{"formula": "clean Si₀.₅Ge₀.₅(100)-p(2×2) with buckled dimers", "case": "F atom (in FN; bonded to N) of reacted NF3 (split into FN (on Ge and Si), F (on Si) and F (on Ge)), coverage 0.82 per nm²", "xc": "r2SCAN ΔSCF on r2SCAN+rVV10 geometries", "remark": "not checked against measurements; one random arrangement of the alloy; other products may be lower", "initial-state contribution to the F 1s core-level shift relative to F bonded to N in gas-phase NF₃ [eV]": -1.64}
{"formula": "hydroxylated α-Al₂O₃ (0001) facet with bridge-bonded OH at a surface concentration of 15.3/nm²", "case": "C atom (in a molecule with no bond to the surface; bonded to 3 H and C; one of 2 alike) of intact adsorbed Hf(MeCp)2Me(OMe), coverage 0.73 per nm²", "xc": "PBEsol ΔSCF on r2SCAN+rVV10 geometries", "remark": "its lab check passed, but had no case like this", "binding energy Eb of the carbon 1s level with respect to the vacuum level of the surface without adsorbates (calibrated to one measured line) [eV]": 289.45}
{"formula": "clean Co(0001)", "case": "Br atom (bonded to 3 Co of the surface; one of 3 alike) of reacted SiBr4 (split into BrSi (on Co) and 3 × Br (on Co)), coverage 1.19 per nm²", "xc": "RPBE ΔSCF on r2SCAN+rVV10 geometries", "remark": "its lab check passed, but had no case like this; other products may be lower", "EB(Br 3d5/2) (EF = 0, calibrated to one experimental line) [eV]": 69.01}
{"formula": "Pd_Si defect 2.3 Å beneath the Mo/Si-terminated tetragonal MoSi₂(110) surface", "xc": "rev-vdW-DF2", "remark": "this method missed its lab check on pure metals", "Pd-for-Si substitution energy vs. solid palladium and silicon [eV]": 2.07, "segregation energy E_seg with respect to the same type of site at a depth of 4.5 Å (negative if this site is favoured) [eV]": -0.18}
{"formula": "clean bixbyite In₂O₃(111) surface", "case": "intact adsorbed aniline, coverage 0.56 per nm²", "xc": "r2SCAN on r2SCAN+rVV10 geometries", "change in the vacuum energy level from the adsorbate-free to the adsorbate-covered surface [eV]": -0.57}
{"formula": "indium phosphide", "sg": "F-43m", "case": "In vacancy at the P core of the Lomer edge dislocation, Burgers vector 1/2⟨110⟩, line along ⟨110⟩, glide plane (001), core structure: 5/7 ring, one defect per 16.7 Å of line", "xc": "r2SCAN", "remark": "not checked against measurements; the crystal between the cell's cores is strongly sheared; a neighbour fills the vacancy at the core or in the bulk", "Fermi level above the bulk VBM at which the defect in the bulk changes between charge states +3 and +1 [eV]": 0.07, "Fermi level above the bulk VBM at which the defect in the bulk changes between charge states +1 and -3 [eV]": 0.80}
{"formula": "scission of surface-bound AlH(CH₃)Cl into surface-bound AlHCl and CH₃ on the Al/Ru termination of RuAl(110)", "xc": "r2SCAN+rVV10//rev-vdW-DF2", "remark": "the same calculation in rev-vdW-DF2 missed its lab check; only an estimate, as no saddle converged; the slab's lower magnetic state isn't used", "activation energy from the adsorbed reactant [eV]": 0.20, "energy of the activated complex relative to the reactant in the gas phase [eV]": -3.08}
{"formula": "HCOOH* → HCO* + OH* on CH₂CHCH₂-precovered Ir(111) (2.9 CH₂CHCH₂/nm²)", "case": "1.03 nm² cell", "xc": "rev-vdW-DF2", "remark": "this method missed its lab check on clean surfaces' barriers", "activation energy from the adsorbed reactant [eV]": 0.32, "reverse barrier height, Eb,rev, from products at infinite separation on the surface [eV]": 0.37, "transition-state energy relative to that on the clean surface, both referenced to the gas phase [eV]": 0.04}